Compound, Space group, Case, Method, Result
ZrNbN₂, P6₃mc, -, PBEsol, single-crystal elastic constant C33 523.1 GPa; single-crystal elastic constant C44 173.6 GPa; Poisson's ratio (Hill) 0.269
SrNb6Sn6, P6/mmm, "neutral Sn vacancy (site 2 of 3), 26-atom cell", OFR2, DOS within ~0.4 eV of EF 0.685 states/eV per atom
YScRuAg(110) surface, P4mm, d_slab = 7.0 Å, TASK, DOS within ~0.2 eV of EF 0.635 states/eV per atom
TiSnGe2O8, Immm, -, PBEsol, formation enthalpy -2.05 eV atom⁻¹
BaAg₂AlSe₄, I222, -, r2SCAN+D3(BJ)-ATM, DOS within ~0.4 eV of EF 0.306 states/eV per atom
Rb₃O₄F(100) surface, I4/mmm, d_slab = 8.1 Å, r2SCAN, DOS within ~0.2 eV of EF 1.545 states/eV per atom
Na2TlAs, P21/m, "(010) surface, 11.3 Å film", HSE06, surface energy 0.36 J/m^2
Po₃Bi₂, R-3m, "atomically thin sheet, 1-layer", PBEsol+D3, E_vac − E_CBM 4.40 eV